Calculated properties

r2SCAN+rVV10 run on Ruddlesden-Popper phase Sr3Ti2O7 with 2 Ca substituted for Sr in a cell of 2 formula units, lowest arrangement found, stress-free, space group Cc, the ideal Ruddlesden-Popper cell's axes a ≤ b (remark: this method missed its lab check; the cell is polar, so this may be a frozen ferroelectric's response) finished: proportion of the ionic dielectric response along a arising from the soft phonon = 0.18, relative weight of the soft mode in the phonon part of the permittivity (E ∥ b) = 0.18
DFT-PBEsol run on SrTiO3 perovskite, (111) film clamped to the lattice of SrRuO3, space group R3c, pseudocubic axes a ≤ b ≤ c (remark: the same calculation in r2SCAN+rVV10 missed its lab check; functionals disagree on whether it's polar; the cell is polar, so this may be a frozen ferroelectric's response; r2SCAN+rVV10 missed a lab check of how strain shifts anatase's soft mode; omits the quantum motion that keeps real SrTiO3 non-polar) finished: proportion of the ionic dielectric response along a arising from the soft phonon = 0.27, relative weight of the soft mode in the phonon part of the permittivity (E ∥ b) = 0.27
DFT-PBEsol run on superlattice of alternating (001) layers of anatase TiO2 and SiO2, 1 and 1 cation planes in turn, stress-free, space group I-4m2, the ideal anatase cell's axes a ≤ b (remark: the same calculation in r2SCAN+rVV10 missed its lab check) finished: proportion of the ionic dielectric response along a arising from the soft phonon = 0.48, relative weight of the soft mode in the phonon part of the permittivity (E ∥ b) = 0.48
r2SCAN+rVV10 run on perovskite CaTiO3 with 2 substitutional Al_Ti and 1 V_O in 8 formula units, lowest arrangement found, stress-free, space group P1, pseudocubic axes a ≤ b ≤ c (remark: this method missed its lab check; the cell is polar, so this may be a frozen ferroelectric's response) finished: proportion of the ionic dielectric response along a arising from the soft phonon = 0.12
DFT-PBEsol run on rutile TiO2 with 1 Pb for Ti and 2 F for O in 16 formula units, lowest arrangement found, stress-free, space group C2, the ideal rutile cell's axes a ≤ b (remark: the same calculation in r2SCAN+rVV10 missed its lab check; the rutile cell can't hold a distortion that may lower it; the cell is polar, so this may be a frozen ferroelectric's response; the gap is narrow, which makes responses unsure; undoped rutile TiO2 comes out much too soft) finished: proportion of the ionic dielectric response along a arising from the soft phonon = 0.34, relative weight of the soft mode in the phonon part of the permittivity (E ∥ b) = 0.34, soft-mode fraction of the ionic dielectric tensor component ε_ion,cc = 0.19